Computed values

| Formula | Case | Theory | Remark | Nuclear quadrupole coupling constant C_Q of ¹⁷O [MHz] |
|---|---|---|---|---|
| amorphous InGaZnO4 | O atom (bonded to 2 In, 1 Ga and 1 Zn; 3.36 Å from the defect) at an O vacancy (charge 0; the missing O was bonded to 2 In and 1 Zn; nearest metals In at 1.8 Å, In at 1.8 Å, Zn at 2.9 Å, Zn at 3.4 Å and Ga at 3.6 Å) | LAK on r2SCAN geometries | such values missed their lab check; a learned potential made the glass | 2.38 |